crystal; symmetry; functional; remark; difference in energy of adsorption (H minus O) at the GGA-RPBE level [eV]
Sr2Pt10H; Cmm2; RPBE; −1.28 eV on another face; -0.62
orthorhombic KPd5As3; Cmcm; RPBE; −0.70 eV on another face; -1.47